{"formula": "Rh", "sg": "Fm-3m", "case": "free-standing 3.95 nm thick (111) film, 18 atomic layers, 300 K, current along [1-21]", "xc": "RPBE on rescaled r²SCAN geometries", "remark": "not checked against measurements; functionals differ widely on its moments", "ballistic conductance per width [G₀/nm]": 89.9, "ballistic conductance per cross-sectional area [×10¹⁵ S/m²]": 1.74, "ratio to the bulk's ballistic conductance per area": 0.771, "ratio to the bulk's conductivity (at the same constant relaxation time)": 0.660}
{"formula": "orthorhombic Ni2Si", "sg": "Pnma", "case": "unsupported 0.74-nm-thick nanosheet with (010) faces, made, number of atomic layers: 4, T: 300 K, transport axis: [001]", "xc": "r²SCAN", "remark": "not checked against measurements", "ballistic conductance per width (Fermi level shifted by -0.2 eV) [G₀/nm]": 4.69, "ballistic conductance per width (Fermi level shifted by -0.1 eV) [G₀/nm]": 4.77, "ballistic conductance per width (Fermi level shifted by +0.1 eV) [G₀/nm]": 6.70, "ballistic conductance per width (Fermi level shifted by +0.2 eV) [G₀/nm]": 6.79}
{"formula": "HfSi2", "sg": "Cmcm", "case": "free-standing 3.89 nm thick (010) film, 26 atomic layers, both faces Si-terminated and cut 2.10 Å above the next Hf layer, 300 K, current along [100]", "xc": "PBEsol on rescaled r²SCAN geometries", "remark": "not checked against measurements", "ballistic conductance per width (Fermi level shifted by -0.2 eV) [G₀/nm]": 17.5, "ballistic conductance per width (Fermi level shifted by -0.1 eV) [G₀/nm]": 17.2, "ballistic conductance per width (Fermi level shifted by +0.1 eV) [G₀/nm]": 18.3, "ballistic conductance per width (Fermi level shifted by +0.2 eV) [G₀/nm]": 21.2}
{"formula": "trigonal Pt2Al3", "sg": "P-3m1", "case": "unsupported 0.85-nm-thick nanosheet with (01-12) faces, made, number of atomic layers: 12, T: 300 K, transport axis: [01-1-1]", "xc": "PBEsol on rescaled r²SCAN geometries", "remark": "not checked against measurements", "ballistic conductance per width (Fermi level shifted by -0.2 eV) [G₀/nm]": 3.94, "ballistic conductance per width (Fermi level shifted by -0.1 eV) [G₀/nm]": 3.86, "ballistic conductance per width (Fermi level shifted by +0.1 eV) [G₀/nm]": 3.20, "ballistic conductance per width (Fermi level shifted by +0.2 eV) [G₀/nm]": 2.67}
{"formula": "cubic ScAl", "sg": "Pm-3m", "case": "unsupported 1.91-nm-thick nanosheet with (110) faces, made, number of atomic layers: 8, T: 300 K, transport axis: [1-10]", "xc": "RPBE on rescaled r²SCAN geometries", "remark": "not checked against measurements", "ballistic conductance per width (Fermi level shifted by -0.2 eV) [G₀/nm]": 8.83, "ballistic conductance per width (Fermi level shifted by -0.1 eV) [G₀/nm]": 9.28, "ballistic conductance per width (Fermi level shifted by +0.1 eV) [G₀/nm]": 9.17, "ballistic conductance per width (Fermi level shifted by +0.2 eV) [G₀/nm]": 10.6}
{"formula": "cubic TaN", "sg": "Fm-3m", "case": "unsupported 1.32-nm-thick nanosheet with (100) faces, made, number of atomic layers: 6, T: 300 K, transport axis: [011]", "xc": "PBEsol on rescaled r²SCAN geometries", "remark": "not checked against measurements", "ballistic conductance per width (Fermi level shifted by -0.2 eV) [G₀/nm]": 22.0, "ballistic conductance per width (Fermi level shifted by -0.1 eV) [G₀/nm]": 21.6, "ballistic conductance per width (Fermi level shifted by +0.1 eV) [G₀/nm]": 20.6, "ballistic conductance per width (Fermi level shifted by +0.2 eV) [G₀/nm]": 20.4}
{"formula": "tetragonal TiAl", "sg": "P4/mmm", "case": "unsupported 1.83-nm-thick nanosheet with (110) faces, made, indices referred to the 4-atom cell, 13 layers, both surfaces Al-terminated, 300 K, current along [1-10]", "xc": "RPBE on rescaled r²SCAN geometries", "remark": "not checked against measurements; functionals differ widely on its moments", "ballistic conductance per width (Fermi level shifted by -0.2 eV) [G₀/nm]": 16.9, "ballistic conductance per width (Fermi level shifted by -0.1 eV) [G₀/nm]": 16.3, "ballistic conductance per width (Fermi level shifted by +0.1 eV) [G₀/nm]": 16.8, "ballistic conductance per width (Fermi level shifted by +0.2 eV) [G₀/nm]": 16.3}
{"formula": "hexagonal Re", "sg": "P6_3/mmc", "case": "unsupported 4.02-nm-thick nanosheet with (0001) faces, made, number of atomic layers: 18, T: 300 K, transport axis: [11-20]", "xc": "r²SCAN", "remark": "not checked against measurements; a lower magnetic state may have been missed", "ballistic conductance per width [G₀/nm]": 52.7, "ballistic conductance per cross-sectional area [×10¹⁵ S/m²]": 1.02, "ratio to the bulk's ballistic conductance per area": 0.916, "ratio to the bulk's conductivity (at the same constant relaxation time)": 0.893}
{"formula": "PtAl2", "sg": "Fm-3m", "case": "free-standing 1.67 nm thick (100) film, 11 atomic layers, both faces Al-terminated, 300 K, current along [001]", "xc": "PBEsol on rescaled r²SCAN geometries", "remark": "not checked against measurements", "ballistic conductance per width (Fermi level shifted by -0.2 eV) [G₀/nm]": 17.3, "ballistic conductance per width (Fermi level shifted by -0.1 eV) [G₀/nm]": 17.0, "ballistic conductance per width (Fermi level shifted by +0.1 eV) [G₀/nm]": 16.9, "ballistic conductance per width (Fermi level shifted by +0.2 eV) [G₀/nm]": 17.1}
{"formula": "Os2Al3", "sg": "I4/mmm", "case": "free-standing 0.36 nm thick (101) film, 6 atomic layers, both faces Al-terminated and cut 0.59 Å above the next Al layer, 300 K, current along [1-1-1]", "xc": "r²SCAN", "remark": "not checked against measurements", "ballistic conductance per width (Fermi level shifted by -0.2 eV) [G₀/nm]": 0.893, "ballistic conductance per width (Fermi level shifted by -0.1 eV) [G₀/nm]": 1.09, "ballistic conductance per width (Fermi level shifted by +0.1 eV) [G₀/nm]": 1.36, "ballistic conductance per width (Fermi level shifted by +0.2 eV) [G₀/nm]": 0.989}
{"formula": "cubic OsSi", "sg": "Pm-3m", "case": "unsupported 2.97-nm-thick nanosheet with (111) faces, made, thickness 35 atomic layers, two Si-terminated surfaces, T = 300 K, I ∥ [1-21]", "xc": "r²SCAN", "remark": "not checked against measurements", "ballistic conductance per width [G₀/nm]": 14.5, "ballistic conductance per cross-sectional area [×10¹⁵ S/m²]": 0.378, "ratio to the bulk's ballistic conductance per area": 0.817, "ratio to the bulk's conductivity (at the same constant relaxation time)": 0.570}
{"formula": "cubic Mo3Al", "sg": "Pm-3n", "case": "unsupported 1.18-nm-thick nanosheet with (100) faces, made, 9-atomic-layer slab, Al/Mo termination on both surfaces, T = 300 K, transport along the higher-conductivity in-plane <100> direction", "xc": "PBEsol on rescaled r²SCAN geometries", "remark": "not checked against measurements", "ballistic conductance per width (Fermi level shifted by -0.2 eV) [G₀/nm]": 11.9, "ballistic conductance per width (Fermi level shifted by -0.1 eV) [G₀/nm]": 12.0, "ballistic conductance per width (Fermi level shifted by +0.1 eV) [G₀/nm]": 12.2, "ballistic conductance per width (Fermi level shifted by +0.2 eV) [G₀/nm]": 11.9}